DFT results

Crystal & Space group & System & Theory & Remark & VBM depth below vacuum [eV] & expt. \\
\hline
ordered Mg₀.₂Zn₀.₈Te & R3m, rhombohedral & (112̄0) face, 6.5 Å thin film & WC & - & 5.4 & - \\
t-HfO₂ & - & (100) face, 12.6 Å thin film & HSE06@PBE & - & 6.7 & - \\
Sr₂PdO₃ & Immm, orthorhombic & (001) face, 12.7 Å thin film & GGA-PBE & - & 2.8 & - \\
Hf2ZrS6 & R-3 & sheet, 2 layers & LAK & - & 6.8 & - \\
ScBN₂ & C2/m, monoclinic & (110) face, 7.8 Å thin film & BLYP & - & 4.1 & - \\
wurtzite InP & - & (112̄0) face, 14.7 Å thin film & HSE06@PBE & - & 5.6 & InP (F-43m): ionisation energy = 5.75 eV \\
ordered Hf₀.₅Zr₀.₅O₂ & I4₁/a, tetragonal & (110) face, 3.6 Å thin film & GGA-PBEsol & - & 6.1 & - \\
ordered SrCaSi₀.₅Ge₀.₅ & Pmn2₁, orthorhombic & (100) face, 9.8 Å thin film & r2SCAN+rVV10 & - & 3.0 & - \\
rutile GeO₂ & P4₂/mnm, tetragonal & (001) face, 5.8 Å thin film & revTPSS & - & 8.2 & - \\
ordered MoSe₀.₂₅S₀.₇₅Te & - & neutral point defect Vac_Mo (next to 2 S, 1 Se and 3 Te) in a sheet, 36 atoms per supercell & HSE & doubtful & 5.8 & - \\
InGaAlSb₃ & Imm2, orthorhombic & (100) face, 8.9 Å thin film & GGA-PBE & - & 4.6 & - \\
InGaSSe & Cm & sheet, 2 layers & HSE06@PBE & doubtful & 6.0 & - \\
PbSb2O6-type CaSb₂O₆ & P3̄1m, trigonal & (112̄0) face, 10.5 Å thin film & GGA-PBEsol & - & 7.2 & - \\
monoclinic AlNbO₄ & - & (100) face, 17.4 Å thin film & GGA-PBE & - & 7.7 & - \\
CsI & - & film with its surfaces parallel to the (001) planes, thickness ~8 Å, Rb replacing the outermost Cs atoms & r²SCAN & - & 5.8 & - \\
CuFeOSe & P3m1, trigonal & (112̄0) face, 5.2 Å thin film & revPBE & not the ground state & 4.7 & - \\
ordered Sb₂Se₁.₅Te₁.₅ & P1̄, triclinic & (110) face, 7.0 Å thin film & GGA-PBE & - & 4.9 & - \\
BaSrNF & R3m & (11-20) surface, 3.8 Å film & GGA-PBEsol & - & 2.0 & - \\
Al₃NPSb & Cm, monoclinic & (010) face, 5.4 Å thin film & GGA-PBEsol & - & 5.0 & - \\
In₂S₃ & R3̄c, rhombohedral & (101̄1) face, 5.5 Å thin film & PBE+D3 & - & 6.0 & - \\
BiSb3Se2Te4 & - & sheet & GGA-PBEsol & - & 5.1 & - \\
vacancy-ordered double perovskite Cs₂PbCl₆ & - & (111) face, 12.5 Å thin film & PBE0@PBE & - & 8.4 & - \\
ordered ZnS₀.₆Se₀.₂Te₀.₂ & Imm2, orthorhombic & (100) face, 5.9 Å thin film & LDA & - & 5.2 & - \\
Al₃PAs₂ & P3m1, trigonal & (112̄0) face, 4.0 Å thin film & GGA-PBE & - & 5.8 & - \\